First-principles data

Task: estimate the HSE06 on r²SCAN geometries result for substitutional Tl on the Si site at a perfect 60° dislocation in Si (Fd-3m, No. 227) (Burgers vector 1/2⟨110⟩, line along ⟨110⟩, glide plane (111), core structure: glide set, with a 5/7 ring and its core atoms paired along the line, one defect per 15.4 Å of line) (remark: the same calculation in r2SCAN missed its lab check).
Answer: Eb to the dislocation (q = -1, Eb > 0 attractive) 1.28 eV

Q: What does HSE06 hybrid DFT give for a magnesium-on-germanium substitution (MgGe) in hexagonal GeO2 (Q = +2, S = 2, ~C1) (remark: a lower, rearranged state exists; the ground state is unsure)?
A: The combined contribution of all germanium atoms to the net spin magnetisation is -0.04 electrons, the combined contribution of all magnesium atoms to the net spin magnetisation is -0.01 electrons and the combined contribution of all oxygen atoms to the net spin magnetisation is 4.05 electrons.

Task: estimate the r2SCAN meta-GGA result for decohesion between adjacent (110) planes in CoAl (Pm-3m, No. 221) (both surfaces Co–Al terminated, initial interplanar distance 1.99 Å at the cleavage plane) (remark: not checked against measurements).
Answer: relaxed work of separation W_sep in the 1×1 surface cell (both surfaces combined) 4.86 J/m^2

Task: estimate the ωB97X-D3(BJ) result for the gas-phase reaction SnH3Cl + H2 → SnH4 + HCl.
Answer: activation entropy at 298 K and 1 bar relative to the separated reactants on the singlet surface -102.9 J/(mol K) and ZPE(TS) − ΣZPE(isolated reactants) for the singlet path 7.4 kJ/mol

Q: What does HSE06 on r²SCAN geometries give for a Ga atom (neighbours O at 1.82, 1.85 and 1.87 Å; H at 1.57 Å; nearest metal In at 3.24 Å; 1.57 Å from the defect) at interstitial H (charge -1; as H on metal; nearest metals Ga at 1.6 Å, In at 2.4 Å, In at 3.1 Å, In at 3.3 Å and Ga at 3.6 Å) in amorphous InGaO_x (In/Ga = 3/1) (remark: such values missed their lab check; a learned potential made the glass; usually not the lowest form at this charge; includes a lasting rearrangement of the glass)?
A: The ⁷¹Ga quadrupole coupling constant (C_Q) is -16.9 MHz and the η (EFG) is 0.69.

Task: estimate the r²SCAN on r²SCAN+rVV10 geometries result for a free-standing (001) film of 6 cation layers cut from polar orthorhombic (Pca21) Hf0.5Zr0.5O2 (polar axis c, Hf and Zr in alternate planes, 1×2 cell, with 2 × (OH⁻ added on the positive face and H⁺ added on the negative face), doped with 2 Ga for Hf and 1 O vacancy per 53 Å² cell, dopants in the middle layers) (remark: not checked against measurements; the doped film is only metastable; includes a lasting rearrangement of the host; includes a rearrangement of a face).
Answer: solution energy per gallium atom from β-Ga2O3, releasing monoclinic HfO2 0.676 eV per Ga

Task: estimate the HSE06 on r²SCAN+rVV10 geometries result for zinc- and titanium-codoped wurtzite GaN, with 8.33% and 8.33% of cation sites occupied, respectively ((0001) thin film, +2% epitaxial strain, one Ga40Zn4Ti4N48 SQS supercell, lowest unconstrained path found for ferroelectric switching of 48 f.u.).
Answer: calculated electronic band gap (at the transition state) 2.75 eV

Q: What does LAK with a full core hole on r²SCAN geometries give for an O atom (neighbours Zn at 1.98 Å (which has 4 O), In at 2.06 Å (5 O), In at 2.10 Å (5 O); 2.53 Å from the defect) at an O vacancy (charge 0; the missing O was bonded to 2 In and 2 Zn; nearest metals In at 2.0 Å, Zn at 2.0 Å, Zn at 2.1 Å, In at 2.4 Å and Zn at 3.4 Å) in amorphous InZnO_x (In/Zn = 1/2) (1 eV broadening, energies calibrated against the measured ZnO peak) (remark: such values missed their lab check; a learned potential made the glass; it may ionize in a larger cell)?
A: The leading-edge position of the O K-edge XAS at σ_abs = 0.25 Mb is 530.84 eV, the O K-edge absorption centroid position in the 528–548 eV window is 538.12 eV, the O K-edge XANES peak energy (peak 1 of 3) is 532.7 eV, the O K-edge NEXAFS peak energy (2nd peak out of 3) is 537.1 eV and the hν at O K-edge XAS peak 3 of 3 is 542.4 eV.

Task: estimate the r2SCAN meta-GGA result for an O atom (bonded to 3 In; to 4 In without the defect; 3.94 Å from the defect) at interstitial H (charge +1; as a hydroxyl; nearest metals Ga at 2.5 Å, In at 2.7 Å, Zn at 2.8 Å, Ga at 3.1 Å and In at 3.1 Å) in amorphous 3:2:1 indium-gallium-zinc oxide (remark: such values missed their lab check; a learned potential made the glass; includes a lasting rearrangement of the glass).
Answer: C_Q (e²qQ/h) of ¹⁷O 4.36 MHz and η (EFG) 0.27

Q: What does r²SCAN+rVV10 on r²SCAN geometries give for Zn_i in amorphous Ga2O3 (total charge +2, EF halfway between the band edges, sample mean over cells with the metal at each cell's lowest-energy site) (remark: not checked against measurements; a learned potential made the glass)?
A: The solution energy relative to bulk Zn is -2.48 eV and the solution energy relative to an isolated Zn atom is -4.16 eV.

Q: What does ωB97M-V//ωB97X-D3(BJ) give for the exchange reaction SiF3CH2CH3(g) + Zn(C2H5)2(g) → SiF2(CH2CH3)2(g) + Zn(C2H5)F(g) (remark: not checked against measurements)?
A: The activation enthalpy at 298 K relative to the separated reactants on the singlet surface is 97.4 kJ/mol.

Q: What does PBEsol on rescaled r²SCAN geometries give for decohesion at a (111) layer of chromium atoms substituting for rhodium in Rh (Fm-3m, No. 225) (Cr areal density 4.0 nm⁻², i.e. 1 per 4 in-plane primitive cells, uncharged cell, interlayer spacing 2.19 Å at the cut) (remark: not checked against measurements)?
A: The relaxed cleavage energy (sum over both faces) is 5.11 J/m^2.

Task: estimate the r²SCAN + T-matrix and Boltzmann transport result for interstitial Al in β-Ga2O3 (C2/m) (charge +3, no free-carrier scattering, 1e20 defects/cm³, averaged over directions) (remark: this method missed its lab check on dopants that give free carriers; the defect's scattering is probably a little low).
Answer: κ_lat(200 K) 18.0 W m-1 K-1, κ_lat(400 K) 9.82 W m-1 K-1 and κ_lat(600 K) 6.96 W m-1 K-1

Q: What does harmonic transition-state theory on rev-vdW-DF2 give for the reaction SiH4* → SiH3* + H* on Si-terminated IrSi(011) (axes b < a < c) precovered with 8.9 Cl per nm² (1.57 nm² cell) (remark: this method missed its lab check on clean surfaces' barriers)?
A: The log10 of the forward rate coefficient in s⁻¹ at 200 °C is 6.0, the log10 of the forward rate coefficient in s⁻¹ at 300 °C is 6.7, the log10 of the forward rate coefficient in s⁻¹ at 400 °C is 7.1 and the log10 of the reverse rate coefficient in s⁻¹ per surface site at 300 °C, for unit coverages of the reacting species is -4.0.

Q: What does r2SCAN meta-GGA give for an added nitrogen atom in amorphous Ta75Si25 (mean over sampled cells, zero-point vibrations neglected) (remark: not checked against measurements; for H in metallic glasses such barriers are mostly above the measured ones; a learned potential made the glass)?
A: The Ea for permeation from N2(g) per atom is -0.48 eV.

Q: What does harmonic transition-state theory on RPBE//rev-vdW-DF2 give for the dissociation step *Ru(CH3)Cl3 → *RuCl3 + *CH3 on the (110) facet of RuAl terminated by both Al and Ru?
A: The log10 of the forward rate coefficient in s⁻¹ at 200 °C is 5.6, the log10 of the forward rate coefficient in s⁻¹ at 300 °C is 6.9, the log10 of the forward rate coefficient in s⁻¹ at 400 °C is 7.9 and the log10 of the reverse rate coefficient in s⁻¹ per surface site at 300 °C, for unit coverages of the reacting species is 11.2.

Task: estimate the RPBE ΔSCF on r²SCAN+rVV10 geometries result for a C atom (bonded to H, C and 2 Co, and to 3 Mo of the surface) of intact adsorbed dicobalt hexacarbonyl tert-butylacetylene on clean Mo(110) (coverage = 0.65/nm2) (remark: not checked against measurements; partly dissociated, with a bond stretched by over 18%).
Answer: core-level C 1s binding-energy shift (relative to C bonded to H, C and 2 Co in gaseous CCTBA, after adding the adsorbate-free surface's work function) -1.28 eV

Q: What does r2SCAN meta-GGA give for the yttrium-aluminum pair (YHf–AlHf) in HfZrO4 (Pc, No. 7) (ferroelectric orthorhombic phase with alternating (001) planes of Hf and Zr, q = -2) (remark: such values missed their lab check)?
A: The initial-state O 1s core-level binding energy shift relative to the pristine crystal for an atom 1.2 Å from the defect center is -0.66 eV, the initial-state O 1s core-level binding energy shift relative to the pristine crystal for an atom 1.4 Å from the defect center is -0.73 eV, the initial-state O 1s core-level binding energy shift relative to the pristine crystal for an atom 2.3 Å from the defect center is -0.46 eV, the oxygen 1s initial-state core-level shift (CLS) in binding energy with respect to the pristine crystal, for the one atom with the lower value among 2 inequivalent types 2.8 Å from the center of the defect is -0.50 eV, the initial-state ΔEB(O 1s) w.r.t. perfect crystal (one atom at r = 2.8 Å from defect center, higher-valued of 2 site types at this r) is -0.44 eV and the initial-state O 1s core-level binding-energy shift relative to the perfect crystal, averaged over 2 atoms 2.9 Å from the defect center is -0.52 eV.

Q: What does PBEsol (partly with r²SCAN force constants) + T-matrix and Boltzmann transport give for an interstitial oxygen atom (O_i) in InN (1 × 10²⁰ cm⁻³ defects in the +1 charge state, 1 unpaired electron each, excluding scattering by free carriers) (remark: the same calculation in r2SCAN missed its lab check on dopants that give free carriers; the defect's scattering is probably a little low; leaves out scattering by the defect's spin or reorientation; from a small supercell, whose images affect the defect strongly; the host's gap nearly or wholly closes in this functional; rough, as an atom is too loosely held to be harmonic)?
A: The ⟨τph-def⁻¹⟩ at 0.5 THz is 0.030 ns⁻¹, the ⟨τph-def⁻¹⟩ at 1 THz is 0.79 ns⁻¹, the ⟨τph-def⁻¹⟩ at 1.5 THz is 12 ns⁻¹, the ⟨τph-def⁻¹⟩ at 2 THz is 91 ns⁻¹, the ⟨τph-def⁻¹⟩ at 3 THz is 56 ns⁻¹ and the ⟨τph-def⁻¹⟩ at 4 THz is 38 ns⁻¹.

Task: estimate the RPBE on rescaled r²SCAN geometries result for the V_Ni–I complex in NiSi (Pnma, No. 62) (remark: not checked against measurements; the lowest interstitial has a host atom off its site, which may take a high barrier to reach; the small cell strains the interstitial, raising its energy).
Answer: log₁₀ cv for 50% I trapping at 100 °C (cv in vacancies per host atom) -27.9, log₁₀ cv for 50% I trapping at 400 °C (cv in vacancies per host atom) -15.5 and log₁₀ cv for 50% I trapping at 800 °C (cv in vacancies per host atom) -9.8

Q: What does HSE06 hybrid DFT give for the titanium-magnesium pair (TiSi–MgSi) in 4H-SiC (P6_3mc, No. 186) (4H polytype, charge -1, spin 1/2, on the quasi-cubic site of Si and the quasi-cubic site of Si, about C1 symmetry, nucleus: Ti with 4 C at 1.92 to 2.03 Å, part of the defect, 4.97 Å from the atom with the most spin) (remark: transition-metal guests' couplings missed their lab check; much of the isotropic part may be the PAW potential's error; the orbital term is left out, and may be large)?
A: The isotropic hyperfine parameter a for ⁴⁷Ti is 1.09 MHz.

Task: estimate the r²SCAN+rVV10 result for the ligand transfer F* + Ga(CH3)3 → CH3* + GaF(CH3)2, which hands CH3 to a top Hf atom (originally bonded to 5 F and 1 O) on amorphous HfO2 with 6.7 F/nm² (in-plane supercell area: 1.19 nm2) (remark: one patch of a glass that a learned potential made; the saddle may be that of another motion; the surface is metastable, as it has a lower form).
Answer: QTAIM charge of the reacting Hf atom in the transition state 2.69 e, QTAIM charge of the reacting F atom in the transition state -0.78 e, QTAIM charge of the reacting Ga atom in the transition state 1.50 e and QTAIM charge of the reacting C atom in the transition state -0.50 e

Task: estimate the r²SCAN ΔSCF on r²SCAN+rVV10 geometries result for a surface Cl atom (bonded to Hf of the adsorbate; accepting an H bond from O; level with the adsorbate-free surface's top heavy atom) beside the adsorbed product of the step O-H* + Hf(NEtMe)4 → O-Hf(NEtMe)3* + HNEtMe on chlorinated α-Al2O3(0001), with 5.1 terminal Cl and 5.1 bridging OH per nm² (coverage = 0.73/nm2) (remark: its lab check passed, but had no case like this; the product may have lower forms).
Answer: binding energy Eb of the chlorine 2p3/2 level with respect to the vacuum level of the surface without adsorbates (calibrated to one measured line) 205.14 eV

Task: estimate the HISS + one-dimensional multiphonon theory with HSE06 coupling result for the vacancy-tin pair (VGa–SnGa) in InGaZnO4 (P2/m, No. 10) (ordered cation arrangement, net magnetization 1 μB (q = +1), 2 μB (q = 0), local-minimum rather than ground-state structure for q = +1) (remark: may be a broken-symmetry spin state; one charge is never the lowest (negative U); the spin is unsure; other routes probably dominate; such values missed their lab check badly, and real capture can be far faster).
Answer: direct NMP hole capture cross section, 300 K, charge state 0 1.3e-16 cm²

Q: What does rev-vdW-DF2 give for Cu in place of Al at the Al3Sc(111)/2L graphene coincidence interface (a single solute atom per 0.87 nm², 3:16 in-plane cell ratio, misoriented by 30°, graphene strained 1.8%/1.8%) (remark: not checked against measurements; an idealized interface, with no sites tried inside the graphene)?
A: The solute binding energy at the most stable site relative to a substitutional site in bulk Al3Sc, negative if bound is 0.46 eV.

Task: estimate the r²SCAN on HSE06 geometries result for the oxygen-fluorine pair (O_i–F_i) in zinc-blende SiGe (an ordered alloy, charge 0, spin 1/2, about Cs symmetry, nucleus: O with 1 Si at 1.62 Å and 1 Ge at 1.86 Å, part of the defect, 2.61 Å from the atom with the most spin) (remark: this charge is never the stable one; sensitive to the k-mesh; in a test radical the isotropic part was over 25% off the all-electron value).
Answer: isotropic ¹⁷O hyperfine constant A_iso -55.1 MHz and ¹⁷O anisotropic HFCC A_aniso (A∥ = A_iso + 2A_aniso) -4.58 MHz

Task: estimate the r2SCAN meta-GGA result for Ge3N4 (P6_3/m, No. 176) (isostructural with β-Si3N4, shear plane (0001), shear direction [-12-10], remaining stresses relaxed) (remark: on a k-mesh that may miss the band edges).
Answer: calculated E_gap (shear strain = 0%) 2.56 eV, calculated E_gap (shear strain = 1.4%) 2.55 eV, calculated E_gap (shear strain = 3.5%) 2.55 eV, calculated E_gap (shear strain = 7%) 2.52 eV, calculated E_gap (shear strain = 10.5%) 2.47 eV and calculated E_gap (shear strain = 14%) 2.38 eV

Task: estimate the r²SCAN+rVV10//rev-vdW-DF2 result for the reaction Ir(CH2CHCHCH2)Cp(g) + 31/10 N2H4(g) → Ir(s) + 31/5 HCN(g) + 3 H2(g) + 14/5 CH4(g) (remark: this method missed its lab check, putting depositions too far uphill).
Answer: ZPE-uncorrected reaction energy (electronic energies only) 3.23 eV, Gibbs free energy change at 200 °C for gaseous reactants and products each at 1 bar -3.66 eV, Gibbs free energy change at 300 °C for gaseous reactants and products each at 1 bar -4.83 eV and Gibbs free energy change at 400 °C for gaseous reactants and products each at 1 bar -6.00 eV

Task: estimate the binary-encounter-Bethe (BEB) theory on Hartree-Fock orbitals with an ωB97M-V threshold result for gaseous SbOBr3 (name: tribromooxoantimony) (remark: this method missed its lab check).
Answer: maximum total electron ionization cross section σ_max 15.8 Å²

Task: estimate the HSE06 on r²SCAN geometries result for an O atom (bonded to 2 In and 2 Zn; 3.63 Å from the defect) at an O vacancy holding two H (charge +2; as one H on metal and a hydroxyl; the missing O was bonded to 2 In and 2 Zn; nearest metals In at 2.1 Å, In at 2.2 Å, Zn at 2.6 Å, Zn at 3.1 Å and Zn at 3.2 Å) in amorphous 2:1:3 indium-gallium-zinc oxide (remark: such values missed their lab check; a learned potential made the glass; the sign means little, as η is near 1).
Answer: C_Q (e²qQ/h) of ¹⁷O -3.23 MHz

Task: estimate the RPBE on rescaled r²SCAN geometries result for the V_Co–B complex in CoSi2 (Fm-3m, No. 225) (B coordinated by 8 Si) (remark: not checked against measurements; the lowest interstitial has a host atom off its site, which may take a high barrier to reach; in the undisturbed crystal it would dissolve less, bind to vacancies much more strongly and perhaps move faster).
Answer: vacancy trapping energy of interstitial boron neglecting zero-point energy (positive when trapping is favorable) 1.40 eV and zero-point-corrected vacancy binding energy E_bind of interstitial B (ZPE from r2SCAN, positive when binding is favorable) 1.40 eV

Q: What does HISS give for a N3≡Ga• dangling bond near the SiO2/Al0.25Ga0.75N polar-face interfaces (0.6 Å into the Al0.25Ga0.75N from interface 1, the metal face, (0001), of Al0.25Ga0.75N against SiO2, total charge 0, reaction: Ga• + H2O → Ga-OH + H) (remark: one path at one site in one model; the released atom ends up bonded, not free; not checked against measurements)?
A: The formation energy of the initial state from the neutral dangling bond and gas-phase H2O is -2.31 eV and the transition-state energy relative to the isolated neutral dangling bond and gas-phase H2O is -0.30 eV.